Mn8GaGe3 in Amm2 by PBEsol (remark: doubtful: the cell and its end members may not have kept one structure) -> mixing energy relative to Mn₂Ge and Mn₂Ga in the I4/mmm structure -0.905 meV per atom